DFT results

RuO2 (Pa-3), (111) surface
functional: r²SCAN
surface energy σ: 1.46 J/m2

InOs3Sc4 (#123), (100) surface
functional: r²SCAN
surface energy σ: 1.69 J/m2

Fe5SiB2 (#140), (114) surface
functional: r²SCAN
surface energy σ: 2.48 J/m2

Ruddlesden-Popper strontium orthotitanate, (110) surface
functional: r²SCAN
surface energy σ: 1.00 J/m2